First-principles data

Within one-shot HSE06 on r2SCAN+rVV10 orbitals and geometries, a free-standing (011) film of 8 cation layers cut from non-polar orthorhombic (Pbcn) ZrO2 (indexed on a 5.0 × 5.6 × 5.2 Å cell, with 2 H2O taken up on each face per 38 Å² cell) (remark: the same calculation in r2SCAN+rVV10 missed its lab check; the Pbcn crystal isn't quite a minimum; it may have no barrier to the lower form; only metastable) is found to have an E_surf (mean of both faces, relative to the crystal and free H2O at 0 K) of 0.36 J m⁻².